DFT results

- interstitial H near the SiO₂/Si₀.₇₅Ge₀.₂₅(001) interface, with the Si₀.₇₅Ge₀.₂₅ strained to Si, 3.9 Å from interface 2 inside Si₀.₇₅Ge₀.₂₅, charge-dependent bonding: 2 Si at +1, 1 Si at -1: HSE06 (remark: one site in one model; this method missed its lab check) transition level above valence band of Si0.75Ge0.25 (+1/-1) 0.48 eV, transition level below conduction band of Si0.75Ge0.25 (+1/-1) 0.43 eV, transition level above valence band of amorphous SiO2 (+1/-1) 4.88 eV, transition level below conduction band of amorphous SiO2 (+1/-1) 2.59 eV